chlorine-passivated Si$_{0.5}$Ge$_{0.5}$(100)-2×1 surface (one Cl on each dimer atom), O atom (in OH; bonded to H, and to Si of the surface) of reacted H2O2 (split into 2 × OH (on Si)), adsorbed at a surface density of 0.82 × 10¹⁴ per cm²; HSE06 ΔSCF on r2SCAN+rVV10 geometries (remark: one random arrangement of the alloy; other products may be lower); core-level O 1s binding energy (from the vacuum level of the adsorbate-free surface, calibrated to one measured line): 537.86 eV
Sb_Ta substitutional defect in amorphous Cu$_{50}$Ta$_{50}$, mean across local environments, one per site; RPBE on r2SCAN geometries (remark: not checked against measurements; a learned potential made the glass; only 2 sites gave a value); substitution energy (against bulk Sb and bulk Ta): 0.20 eV
amorphous In-Ga-O with In:Ga = 1:1, Ga atom (bonded to 4 O; 3.92 Å from the defect) at an O vacancy holding two H (charge 0; as two H on metals; the missing O was bonded to 2 In and 2 Ga; nearest metals Ga at 2.2 Å, Ga at 2.2 Å, In at 2.3 Å, In at 2.8 Å and In at 3.4 Å); r²SCAN (remark: such values missed their lab check; a learned potential made the glass); quadrupole coupling C_Q of ⁷¹Ga: 23.3 MHz; field-gradient asymmetry η: 0.55
amorphous WO3, reaction W-O + H2S → W-SH + H-O of one molecule with one W-O bond, at one 1.81 Å bond picked as typical, with the attacked W bonded to 4 O, and the leaving O to 2 W at an angle of 124° to the bond; PBE0-D3(BJ) on r2SCAN+rVV10 geometries (remark: the same calculation in r2SCAN+rVV10 missed its lab check on reaction energies; a learned potential made the glass; its cells are open ones, with large voids; the search is unsure in glasses with a metal; the attacked bond doesn't fully break); reaction energy (from the free gas and the empty glass, negative if favourable): 0.18 eV
amorphous phase of SnO$_2$, one He atom, at one cell's bottleneck, in a ring of 4 Sn and 4 O atoms, centred 1.54 Å from the nearest atom of the undisturbed glass, closest contact He to O 1.95 Å; r2SCAN+rVV10 (remark: a learned potential made the glass; bonds of the glass change); length of the hop over the barrier: 3.4 Å; largest net move of an atom of the glass in the hop over the barrier: 0.5 Å; barrier of that single hop from its shallower side (at coarser settings): 0.53 eV; barrier of that single hop from its deeper side (at coarser settings): 1.17 eV
In$_2$O$_3$ (amorphous), In atom (bonded to 5 O; 3.92 Å from the defect) at an O vacancy (charge +2; the missing O was bonded to 4 In; nearest metals In at 2.2 Å, In at 2.6 Å, In at 2.7 Å, In at 2.8 Å and In at 3.6 Å); LAK on r2SCAN geometries (remark: such values missed their lab check, which had only other elements; a learned potential made the glass; includes a lasting rearrangement of the glass); quadrupole coupling C_Q of ¹¹⁵In: 186 MHz
single C adatom on the Ta(100) surface; transition-state theory on r2SCAN+rVV10 (remark: this method missed its lab check on barriers); rate per path of hopping in the easiest direction (25 °C): 3.9e-21 s⁻¹; rate per path of hopping in the easiest direction (100 °C): 2.1e-14 s⁻¹; rate per path of hopping in the easiest direction (250 °C): 9.5e-07 s⁻¹; rate per path of hopping in the easiest direction (400 °C): 0.017 s⁻¹
bare Nb(110) surface, ordered monolayer of the carboxylic acid C11H5F17O2 (R-COOH → RCOO* + ½ H2, R = 1H,1H,2H,2H-perfluorodecyl), areal density 3.26 nm⁻², 1-molecule supercell; r2SCAN+rVV10 on rev-vdW-DF2 geometries (remark: this kind of calculation missed its lab check; such changes were mostly too negative; a carboxylate has bent over, and binds through its carbon too); change in work function on coating: 0.58 eV
first transition state in the aqueous cleavage of the Si-F bond of Si(OH)3-F by OH⁻, 2 further explicit waters, etchant at 1 mol/L, associative path; at this point: Si-O forms and H transfer; ωB97M-V/SMD//B3LYP-D4; Si-F Wiberg bond order (bond to the leaving group): 0.56; intrinsic atomic orbital charge on the central Si: 1.95 e; intrinsic atomic orbital charge on the leaving F: -0.63 e; Si-O Wiberg bond order (forming bond): 0.17
bare tetragonal SrTiO3(001), TiO2-ended, ordered monolayer of the sulfonic acid C18H38O3S (R-SO3H → RSO3* + H*, R = octadecyl, H* on a surface anion), 4.95 molecules per nm², 3 per cell; rev-vdW-DF2 (remark: this kind of calculation missed its lab check; such tilts were far too large); mean tilt of the tails from the surface normal: 31.7 degrees
excess Rh atom in non-crystalline Ta$_2$O$_5$, charge: 0, configurational average over supercells; r²SCAN (remark: a learned potential made the glass); Bader charge of Rh (at the transition state of migration): 0.36 e; net spin moment (at the transition state of migration): 1 μB; distance from Rh to its nearest atom (at the transition state of migration): 2.08 Å; strain energy of the glass (at the transition state of migration): 0.80 eV
amorphous phase of Zr$_2$Al$_2$O$_7$, one triplet O2 molecule, at one cell's bottleneck, in a ring of 4 Al, 3 Zr and 7 O atoms, centred 1.49 Å from the nearest atom of the undisturbed glass, closest contact O to Al 2.04 Å, at the transition state; r2SCAN+rVV10 (remark: a learned potential made the glass; bonds of the glass change; the search can miss sites where the gas takes an electron or reacts; for the intact gas, which may also react with the glass; the gas is partly an ion, which semilocal DFT favours; a lower path may be missing); harmonic wavenumber of the guest with the glass held still (highest mode): 1390 cm-1; harmonic wavenumber of the guest with the glass held still (2nd highest mode): 380 cm-1; harmonic wavenumber of the guest with the glass held still (3rd highest mode): 260 cm-1; harmonic wavenumber of the guest with the glass held still (4th highest mode): 230 cm-1; harmonic wavenumber of the guest with the glass held still (5th highest mode): 170 cm-1
hafnium segregated at the Ru(0001)∥O-terminated α-quartz SiO$_2$(0001) coincidence interface, 0.82 nm² of interface per solute atom, surface cell ratio 13:4, relative rotation 13.9°, residual SiO$_2$ strain -0.9% / -0.9%; PBEsol (remark: the same calculation in r2SCAN missed its lab check; an idealized interface, with no sites tried inside the SiO2; the fracture surfaces are metastable; the bare oxygen-rich face may have a lower form); Rice-Wang change in the work of separation per solute atom (negative if embrittling) (solute on the Ru fracture surface): 2.46 eV
free-standing (001) slab of polar orthorhombic (Pca21) Hf$_{0.5}$Zr$_{0.5}$O$_2$ with 6 cation layers, polar along c, Hf and Zr alternating plane by plane, 1×2 supercell, 2 OH⁻ added to the positive end and 2 H⁺ added to the negative end of the polarization, 2 In replacing Hf and 1 missing O per 53 Å² cell, dopants placed in the outermost cation layer at the positive end; LDA on r2SCAN+rVV10 geometries (remark: not checked against measurements; includes a lasting rearrangement of the host); solution energy (taking up bixbyite In2O3 and giving off monoclinic HfO2): -0.003 eV per In
cubic zinc-blende AlN with 4.17% of the cations substituted by Ca and 4.17% by Sn, fully relaxed Al$_{44}$Ca$_2$Sn$_2$N$_{48}$ supercell, one special quasi-random structure; LDA (remark: not checked against measurements); lattice constant a: 4.398 Å
step Ru(acac)2(CO)$_2$* → Ru(CH$_3$C(O)CHC(CH$_2$)O)(acac)(CO)$_2$* + H* on the (0001) face of ruthenium precovered by 15.7 Zn atoms per nm², 1.59 nm² cell, acac: acetylacetonate; optB88-vdW//rev-vdW-DF2 (remark: the same calculation in rev-vdW-DF2 missed its lab check on clean surfaces' barriers); activation barrier from the adsorbed reactant: 1.59 eV; energy of the transition state relative to the gas-phase reactant: 0.90 eV
4H-SiC, $\mathrm{B_{Si}}$–$\mathrm{Al_{Si}}$ complex, 4H polytype, charge 0, on the Si site with 4 C at 1.88 to 1.89 Å and the Si site with 4 C at 1.89 to 1.90 Å, atom: B with 3 C at 1.60 to 1.66 Å, part of the defect; r²SCAN; Bader charge of B (ground state): 1.75 e
polar Pca2₁ phase of Hf$_{0.5}$Zr$_{0.5}$O$_2$ with 6.25 cat.% Al and 6.25 cat.% P, σ = 0, Hf$_{14}$Zr$_{14}$Al$_2$P$_2$O$_{64}$ SQS (one configuration), monodomain, direction 1 = longest axis, direction 3 = +P defined from the fluorite structure; PBEsol (remark: not checked against measurements; functionals disagree widely); piezoelectric constant d33,f of a clamped film (along c): -1.79 pm/V
the aqueous oxidation of the Si-Si bond of Si(OH)3-SiH2CH3 (a cluster model of carbon-doped silicon) by peracetic acid, 3 further explicit waters, etchant at 1 mol/L, multistep oxidation; ωB97M-V/SMD//B3LYP-D4 (remark: this method missed its lab check); gas-phase electronic part of the Gibbs energy barrier at 25 °C: 15.3 kJ/mol; continuum solvation part of the Gibbs energy barrier at 25 °C: -2.6 kJ/mol; zero-point part of the Gibbs energy barrier at 25 °C: 6.8 kJ/mol; thermal enthalpy part of the Gibbs energy barrier at 25 °C: -0.9 kJ/mol; entropic (-TΔS) part of the Gibbs energy barrier at 25 °C: 55.2 kJ/mol
c-CH$_2$CH$_2$CH$_2$CH$_2$CH$_2$CH$_2$CH$_2$CH$_2$/Rh(100); rev-vdW-DF2; longest C-C bond length within the adsorbate: 1.54 Å
indium aluminum phosphide (InAl$_3$P$_4$) (P$\bar{4}$3m), $\mathrm{Na_{Al}}$, alloy with ordered site occupancies; HSE06 (remark: the host's gap may be too narrow); transition level above valence band (+1/0): 0.14 eV; transition level below conduction band (+1/0): 2.26 eV; transition level above valence band (0/-1): 0.66 eV; transition level below conduction band (0/-1): 1.74 eV; transition level above valence band (-1/-2): 1.02 eV; transition level below conduction band (-1/-2): 1.38 eV
HF-mediated W–O bond scission in the WO$_3$ model cluster WO$_2$(OH)-OWO$_2$OH in water, 4 additional explicit water molecules, 1 M etchant, pathway in which the metal first binds the incoming group; ωB97M-V/SMD//B3LYP-D4 (remark: this method missed its lab check; the metal has fewer neighbors than in many solids, so may react far more easily than its film; the metal may hold too few waters; ωB97M-V's barriers on metals are below measured ones; forms with a further bridge, which can be much lower, were left out); gas-phase electronic part of the Gibbs energy barrier at 25 °C: -9.2 kJ/mol; continuum solvation part of the Gibbs energy barrier at 25 °C: 73.2 kJ/mol; zero-point part of the Gibbs energy barrier at 25 °C: -7.5 kJ/mol; thermal enthalpy part of the Gibbs energy barrier at 25 °C: -1.6 kJ/mol; entropic (-TΔS) part of the Gibbs energy barrier at 25 °C: 1.6 kJ/mol
clean InAs(001)-β2(2×4), reaction AsH3(g) → AsH2* + H* (dissociative adsorption; AsH2 goes to the In atom and H to the As atom) at a threefold atom at the trench's edge and the dimer atom that it bears (bare In and bare As), 2.96 nm² cell; transition-state theory on HSE06-D3(BJ)//r2SCAN+rVV10 (remark: r2SCAN+rVV10 missed its lab check on barriers); log10 of the rate of crossing the barrier in s⁻¹ (from the gas at 1 Torr, per free site, 400 °C): -0.2; log10 of the rate of crossing the barrier in s⁻¹ (from the gas at 1 Torr, per free site, 550 °C): 0.4; log10 of the rate of crossing the barrier in s⁻¹ (from the gas at 1 Torr, per free site, 700 °C): 0.8; log10 of the rate constant of crossing the barrier in s⁻¹ (from the adsorbed state, 400 °C): 4.5; log10 of the rate constant of crossing the barrier in s⁻¹ (from the adsorbed state, 550 °C): 5.9; log10 of the rate constant of crossing the barrier in s⁻¹ (from the adsorbed state, 700 °C): 6.8
hydroxylated anatase TiO2(001), with 4.7 terminal OH per nm², O atom (in C2H7O3Ti; bonded to C and Ti, and to Ti of the surface) of the adsorbed product of the step O-Ti(OMe)3* + H2O → O-Ti(OH)(OMe)2* + MeOH (earlier: Ti(OMe)4 monomer binds at O-H and loses OMe as MeOH), coverage 0.78 per nm²; PBEsol ΔSCF on r2SCAN+rVV10 geometries (remark: its lab check passed, but had no case like this; the real surface's full reconstruction is left out; the product may have lower forms); core-level O 1s binding energy (from the vacuum level of the adsorbate-free surface, calibrated to one measured line): 537.28 eV; core-level O 1s binding-energy shift (relative to the substrate's own line): 1.59 eV